α-cristobalite SiO₂(101) surface with a single-silanol density of 4.9 nm⁻², reaction O-Sb(NMe2)2* + H2O + H2O → O-Sb(NMe2)(OH)* + HNMe2 + H2O (co-reactant's ligand exchange; following O-H* + Sb(NMe2)3 → O-Sb(NMe2)2* + HNMe2; the grafted Sb is bonded to one O of the surface), lateral cell area of 1.63 nm² by transition-state theory on ωB97M-V//r²SCAN+rVV10 (remark: r2SCAN+rVV10 missed its lab check on barriers; the products lie above the transition state) → log10 of the rate constant in s⁻¹ from the adsorbed state at 100 °C 5.4, log10 of the rate constant in s⁻¹ from the adsorbed state at 200 °C 6.7, log10 of the rate constant in s⁻¹ from the adsorbed state at 300 °C 7.5, log10 of the rate constant in s⁻¹ from the adsorbed state at 400 °C 8.1
amorphous Si₃N₄ terminated with 4.3 F atoms and 4.3 NH groups per nm², etch step ClF3(g) → ClF2 (on a further N) + F (on the site's own Si), with none of the surface's bonds parted (the first reaction of ClF3 near the Si-N back bond of (*N)SiF3; once the site has reacted with 2 HF), Si site with starting neighbours F 1.57 Å, F 1.58 Å, F 1.58 Å, N 1.67 Å, cell area 1.16 nm² by transition-state theory on r²SCAN+rVV10 (remark: this method missed its lab check on barriers; another bond may react more easily; its edge-sharing tetrahedra may be unusually reactive; one patch of a glass that a learned potential made; one site of one small amorphous model; the surface is metastable, as it has a lower form) → log10 of the rate constant in s⁻¹ for reaction from the adsorbed state at 25 °C 10.7, log10 of the rate constant in s⁻¹ for reaction from the adsorbed state at 250 °C 11.3, log10 of the rate constant in s⁻¹ for reaction from the adsorbed state at 600 °C 11.6